- gas-phase reaction NbO(OH)3 → NbO(OH)2 + OH: a collision-limit estimate on ωB97M(2)//PBE0-D3(BJ) (remark: not checked against measurements) log10 of an upper bound on the high-pressure rate constant in s⁻¹ (200 °C) -36.2, log10 of an upper bound on the high-pressure rate constant in s⁻¹ (300 °C) -26.7, log10 of an upper bound on the high-pressure rate constant in s⁻¹ (400 °C) -20.0